Simulation summary

La1 O9 V3 (P21/m), (001) face by r2SCAN meta-GGA -> surface energy per unit area 0.41 J m-2
N7 Nd3 Th4 (R3), (21-31) face by r2SCAN meta-GGA -> surface energy per unit area 1.47 J m-2
Ir1 Os1 Re6 (P-6m2), (0001) face by r2SCAN meta-GGA -> surface energy per unit area 2.94 J m-2
Al1 Ca2 Mg2 N3 O1 (P3m1), (01-13) face by r2SCAN meta-GGA -> surface energy per unit area 1.10 J m-2
Cd2 Ni1 O4 (P4122), (100) face, no spin by r2SCAN+U (remark: may be polar) -> surface energy per unit area 1.30 J m-2
B2 Ta3 (P4/mbm), (310) face by r2SCAN meta-GGA -> surface energy per unit area 3.68 J m-2
N2 Ti3 Zn1 (P63/mmc), (0001) face by r2SCAN meta-GGA -> surface energy per unit area 1.92 J m-2
Cs5KTi2O7 (P-1), (01-1) surface by r2SCAN meta-GGA -> surface energy per unit area 0.31 J m-2
Cu1 Ir3 O6 Pd2 (P-3m1), (10-11) face by r2SCAN meta-GGA -> surface energy per unit area 1.25 J m-2
Hf1 O4 Ti1 (I41md), (100) face by r2SCAN meta-GGA -> surface energy per unit area 0.78 J m-2
C1 Ta1 (P63/mmc), (20-21) face by r2SCAN meta-GGA -> surface energy per unit area 2.53 J m-2; vs experiment: C1 Ta1 (phase not stated): mean surface energy 1.29 J/m² (1373 K)
Cs4TiO4 (P-1), (100) surface by r2SCAN meta-GGA -> surface energy per unit area 0.28 J m-2
Cu15 Ge1 S24 Zn8 (P3m1), (10-14) face by r2SCAN meta-GGA -> surface energy per unit area 0.56 J m-2
Zn8Si18O41(BO3)2 (P1), (100) surface by r2SCAN meta-GGA -> surface energy per unit area 0.88 J m-2
LiGaSiSe4 (I-4), (211) surface by r2SCAN+rVV10 -> surface energy per unit area 0.70 J m-2
Cu4 Li2 S8 Ta1 V1 (P-42m), (001) face by r2SCAN meta-GGA -> surface energy per unit area 0.29 J m-2
Se8S (C2), (21-3) surface by r2SCAN+rVV10 -> surface energy per unit area 0.25 J m-2
Ω-U2Mo, (10-12) face by r2SCAN+rVV10 -> surface energy per unit area 2.66 J m-2
Cs2TlP7 (Cc), (111) surface by r2SCAN+rVV10 -> surface energy per unit area 0.27 J m-2
I1 Na1 O3 (Pnma), (101) face by r2SCAN meta-GGA -> surface energy per unit area 0.38 J m-2
Fe3 Pt1 (Pm-3n), (211) face by r2SCAN meta-GGA -> surface energy per unit area 2.29 J m-2
Ca1 Co1 Gd1 Ni3 (R3m), (12-32) face by r2SCAN meta-GGA -> surface energy per unit area 1.44 J m-2
Bi1 Cs1 Sn1 (C2221), (110) face by r2SCAN meta-GGA -> surface energy per unit area 0.17 J m-2
Fe2 O4 Sr1 (Cmc21), (110) face by r2SCAN meta-GGA (remark: may be polar) -> surface energy per unit area 1.12 J m-2